Calculated properties

We ran r²SCAN + T-matrix and Boltzmann transport on a Te-on-C substitution in 4H-SiC [No. 186] (4H, C(k) site, q = +2, defect concentration 1×10²⁰ cm⁻³, free-carrier scattering neglected, directionally averaged) (remark: this method missed its lab check on dopants that give free carriers; the defect's scattering is probably a little low) and found that its κL reduction at 300 K is 67 % and its excess thermal resistivity at 300 K is 4.8 m K/kW.